First-principles data

HSE06 on r2SCAN geometries predicts that iridium interstitial in amorphous SiOCN with 11% hydrogen (E_F = (E_VBM + E_CBM)/2) (remark: not checked against measurements; the glass is a bond-switching model) has an equilibrium charge state of 0.00 e.
r2SCAN+rVV10 gives Sr-doped layered hexagonal Zn₀.₆₇Mg₀.₃₃O (16.7% of cation sites, layers held flat) (zero stress, one Zn₂₄Mg₁₆Sr₈O₄₈ special quasirandom structure (SQS)) (remark: not checked against measurements) an energy difference from the wurtzite phase, E − E_wurtzite of 64.5 meV per formula unit.